gaseous ZnMe(OH), name: hydroxo(methyl)zinc
functional: G0W0@ωB97X-D3(BJ)//ωB97X-D3(BJ)
remark: not checked against measurements
binding energy of occupied level 8 (counted from the highest, with levels of like energy grouped): 17.7 eV
binding energy of occupied level 9 (counted from the highest, with levels of like energy grouped): 22.2 eV
binding energy of occupied level 10 (counted from the highest, with levels of like energy grouped): 29.5 eV

gaseous InCl(AsH3), name: (arsine)chloroindium
functional: G0W0@ωB97X-D3(BJ)//ωB97X-D3(BJ)
remark: not checked against measurements
binding energy of occupied level 8 (counted from the highest, with levels of like energy grouped): 20.9 eV
binding energy of occupied level 9 (counted from the highest, with levels of like energy grouped): 23.2 eV
binding energy of occupied level 10 (counted from the highest, with levels of like energy grouped): 24.3 eV
binding energy of occupied level 11 (counted from the highest, with levels of like energy grouped): 24.6 eV

gaseous Si(O)HBr, name: bromohydridooxosilicon
functional: G0W0@ωB97X-D3(BJ)//ωB97X-D3(BJ)
remark: not checked against measurements
binding energy of occupied level 8 (counted from the highest, with levels of like energy grouped): 25.4 eV
binding energy of occupied level 9 (counted from the highest, with levels of like energy grouped): 29.0 eV